With PET-MAD-S 1.6 (machine-learned potential), we obtain for Ga₂B₃N₅ (space group Cm, no. 8) (-0.75% isotropic strain within the (010) plane) an E_strain of 2.122 meV atom⁻¹ and a mean in-plane stress σ_∥ (positive = tensile) of -5.740 GPa.
With r²SCAN, we obtain for SrZrWO₆ (space group P312, no. 149) a volume per atom of 14.7 Å^3/atom.
With r²SCAN, we obtain for La3NbO7 (space group Cmcm) (+3.6% shear strain between [001] and [100]) an E_strain of 5.501 meV atom⁻¹ and a shear stress component of 3.261 GPa.
With rMS-RPBEl, we obtain for InNiGaF₆ (space group P312, no. 149) a harmonic mean of the directional hole effective masses of 1.588 m_e and a highest spin magnetic moment among all atomic sites of 1.747 μB.
Calculations on LuSe₃ (space group Cmcm, no. 63) with r2SCAN+D3(BJ) yield an electronic density of states near the Fermi level (within about 0.2 eV) of 0.168 states/eV per atom.
With PET-OMAD-S (machine-learned potential), we obtain for TiSb3P (space group Pm) (+2% uniaxial strain along [010]) an E_strain of 1.537 meV atom⁻¹ and a uniaxial normal stress (compression negative) of 1.073 GPa.
With GGA-PBEsol, we obtain for Ba₃AlO₄F (space group I4/mcm, no. 140) a volume per atom of 16.5 Å^3/atom.
With LAK, we obtain for LiCu₃ZrTe₄ (space group P-43m, no. 215) ([001]–[110] shear strain: +3.6%) a median ħω of optical transitions of 4.186 eV, an E_strain of 1.796 meV atom⁻¹ and a shear stress component of 0.594 GPa.